First-principles data

| Crystal | Space group | System | Theory | Remark | Result |
|---|---|---|---|---|---|
| POBr | P4/nmm | - | SevenNet-0+D3(BJ) (machine-learned potential) | - | lowest zone-center optical phonon frequency (negative if imaginary) -281.4 cm^-1 |
| Sb2O2S | Pnnm | - | GGA-PBEsol | doubtful: the gap is so narrow that the bands may be inverted | directionally averaged hole effective mass (harmonic mean) 0.508 mₑ |
| LiScO2 | I-42d | - | r²SCAN+D3(BJ) | - | low-frequency dielectric constant 8 |
| In3SbTe2 | Immm | under 1 GPa pressure | r²SCAN | - | lowest zone-center optical phonon frequency (negative if imaginary) 49.69 cm^-1 |
| Fe4PtNi intermetallic | Cmmm | - | HSE | - | DOS within ~0.2 eV of EF 0.292 states/eV per atom; spin polarisation near the Fermi level -36.56 %; maximum spin magnetic moment on a single atom 3.297 Bohr magnetons |
| PbZnS2 (lead zinc sulfide) | Pmn21 | - | GGA-PBEsol | - | lowest zone-center optical phonon frequency (negative if imaginary) 30.73 cm^-1; relative permittivity εr (electronic contribution, averaged over directions) 8.011; directionally averaged long-wavelength refractive index 2.830 |
| PbCd3Se2Te2 | Amm2 | - | AK13 | - | me* 0.38 mₑ |
| Hf2V3Pt | R-3m | - | vdW-DF-C09 | - | computed band gap Eg 0.0 eV |
| AuZn2Al6 intermetallic | P-62m | - | HISS | - | computed band gap Eg 0.0 eV |
| Pb2CdSn2S5 | R-3m | +1.5% biaxial strain in the (0001) plane | HSE | - | computed band gap Eg 0.7 eV |
| CaBi2ZrO6 (calcium bismuth zirconium oxide) | R3 | under 6 GPa pressure | r²SCAN | - | computed Eg (direct) 3.645 eV |
| MoPt2-type WPt2 | - | under 4 GPa pressure | r²SCAN | without LO-TO splitting | highest-frequency Γ mode without LO–TO splitting 193 cm^-1 |
| Rb2PBr5 | I4mm | - | HISS | without LO-TO splitting | highest-frequency Γ mode without LO–TO splitting 412 cm^-1 |
| ordered Ga1.5Al0.5O3 | R-3 | - | r²SCAN+D3(BJ)-ATM | - | relative permittivity εr (electronic contribution, averaged over directions) 3.718; directionally averaged long-wavelength refractive index 1.928; Δn (ne − no) -0.028 |
| Hf4TiS6Se4 | P3m1 | - | HSE06+D3(BJ) | - | computed band gap Eg 0.9 eV |
| Li2ThSnSe4 (lithium thorium tin selenide) | P2/m | (001) biaxial strain, ε = -3% | r²SCAN | - | lowest zone-center optical phonon frequency (negative if imaginary) 34.68 cm^-1 |
| Cu2InAlTe4 | I-4 | - | optB88-vdW | - | enthalpy of formation -0.2 eV atom⁻¹ |
| Pt2CoAl3 intermetallic | P4/mmm | - | PET-OMat-S (machine-learned potential) | - | K0 180 GPa |
| Cd3N2 (cadmium nitride) | C2/m | in the Ca3N2 lattice | optB88-vdW | - | DOS within ~0.4 eV of EF 0.220 states/eV per atom |
| Nb2W2VC5 (niobium tungsten vanadium carbide) | P3m1 | - | PET-OMat-S (machine-learned potential) | - | K0 312 GPa |
| NbRuZn2 | P4/mmm | - | r²SCAN | - | density ρ 9.136 g/cm³; mean nearest-neighbor separation 2.633 angstrom; lattice constant a 3.723 angstrom; cell length c 4.258 angstrom; mean Zn-site bond distance (CN = 12) 2.763 angstrom |
| 2H-Au | - | ε_[11-20] = +1%, uniaxial | GGA-PBEsol | without LO-TO splitting | highest-frequency Γ mode without LO–TO splitting 146 cm^-1 |
| InGaPSb | P3m1 | - | r²SCAN | doubtful: the k-mesh, or the interpolation on it, may be too coarse | average κL at 300 K 9.103 W/m·K; κ_lat ⊥ c at 300 K 9.711 W/m·K; lattice contribution to the c-axis thermal conductivity at 300 K 7.889 W/m·K; directionally averaged lattice thermal conductivity at 300 K without isotope scattering 9.162 W/m·K |
| NaIrS2 (sodium iridium sulfide) | R-3m | - | PET-MAD-S 1.6+D3(BJ) (machine-learned potential) | - | lowest zone-center optical phonon frequency (negative if imaginary) 141.6 cm^-1 |